Calculated properties

Calculations on a-Ge₀.₂₇Te₀.₂₃Se₀.₅ with r2SCAN with HSE06's shift (remark: a learned potential made the glass; this method failed a lab check: Tauc gap, between like materials) yield a computed Tauc gap of 1.17 eV.
Calculations on a-SiAlYOxNy (Si:Al:Y = 50:29:21, O:N = 88:12) with r2SCAN with HSE06's shift (remark: a learned potential made the glass) yield a computed Tauc gap of 5.78 eV and an optical constant n at 633 nm of 1.709.
Calculations on amorphous Si65Sr16Ge10Mg9 oxide with r2SCAN with HSE06's shift (remark: a learned potential made the glass) yield a computed Tauc gap of 5.80 eV and an optical constant n at 633 nm of 1.566.
With r2SCAN with HSE06's shift, we obtain for a-Si₀.₀₆Se₀.₉₄ (remark: a learned potential made the glass; this method failed a lab check: Tauc gap, between like materials) a computed Tauc gap of 1.51 eV.
With r2SCAN with HSE06's shift, we obtain for amorphous Hf67Sc28Al5 oxynitride with 50% N (remark: a learned potential made the glass) a computed Tauc gap of 3.19 eV and an optical constant n at 633 nm of 2.446.
Calculations on a-Ti₀.₅Bi₀.₂₅Pb₀.₂₅O₁.₆₂₅ with r2SCAN with HSE06's shift (remark: a learned potential made the glass) yield a computed Tauc gap of 3.50 eV and an optical constant n at 633 nm of 2.405.
With r2SCAN with HSE06's shift, we obtain for a-Ge₀.₂Si₀.₀₆Te₀.₇₄ (remark: a learned potential made the glass; this method failed a lab check: Tauc gap, between like materials) a computed Tauc gap of 0.671 eV.
Calculations on amorphous Sb35As20Sn15Se30 with r2SCAN with HSE06's shift (remark: a learned potential made the glass; this method failed a lab check: Tauc gap, between like materials) yield a computed Tauc gap of 0.379 eV.
With r2SCAN with HSE06's shift, we obtain for a-Ge₀.₁Te₀.₇₅Se₀.₁₅ (remark: a learned potential made the glass; this method failed a lab check: Tauc gap, between like materials) a computed Tauc gap of 0.650 eV.
Calculations on amorphous As9S50Se41 with r2SCAN with HSE06's shift (remark: a learned potential made the glass; this method failed a lab check: Tauc gap, between like materials) yield a computed Tauc gap of 1.96 eV.
With r2SCAN with HSE06's shift, we obtain for a-Ge₀.₁₉Te₀.₄₃S₀.₃₈ (remark: a learned potential made the glass; this method failed a lab check: Tauc gap, between like materials) a computed Tauc gap of 0.971 eV.
Calculations on a-Ti₀.₆₁Bi₀.₂₉W₀.₁O₁.₉₅₅ with r2SCAN with HSE06's shift (remark: a learned potential made the glass) yield a computed Tauc gap of 3.65 eV and an optical constant n at 633 nm of 2.395.